Simulation summary

Cd6Se3Te2S [Cm] by vdW-DF-C09 (remark: doubtful: it includes the strain energy of another functional's geometry) -> enthalpy of mixing ΔH_mix from the R3m end members Cd2SeTe and Cd2SeS -2.371 meV/atom
ordered CdSe0.5Te0.25S0.25 [Pm] by LDA (remark: doubtful: it includes the strain energy of another functional's geometry) -> enthalpy of mixing ΔH_mix from the R3m end members Cd2SeTe and Cd2SeS 10.12 meV/atom